Calculated properties

* wurtzite AlN (P63mc), Li on Al's site next to Mg on Al's site, charge 0, spin 3/2, about Cs symmetry, nucleus: N with 2 Al at 1.86 Å, 1 Li at 1.97 Å and 1 Mg at 2.08 Å, with the most spin: r2SCAN on HSE06 geometries (remark: in a test radical the isotropic part was over 25% off the all-electron value) isotropic ¹⁴N hyperfine coupling a 13.1 MHz, axial ¹⁴N hyperfine coupling b (A∥ = a + 2b) 10.8 MHz